DFT results

Task: estimate the DFT-r2SCAN result for MnO₄PtRb₃ (Cmcm).
Answer: net spin moment 0.00 μB per atom

Q: What does DFT-PBE give for Co₅Ge₂Pd₃Si₂ (Pmm2)?
A: The net spin moment is 0.15 μB per atom.

Task: estimate the DFT-PBE result for Ge₂Te₅V₂ (P-3m1).
Answer: net spin moment 0.46 μB per atom

Q: What does DFT-r2SCAN give for CsF₇NiSn (Cmcm)?
A: The net spin moment is 0.20 μB per atom.